Simulation summary

Within HSE06, interstitial Fe in zinc-blende GaSb [F-43m] (remark: this charge state isn't settled) is found to have a minimum Fe–Ga interatomic distance in charge state +1 of 2.64 Å.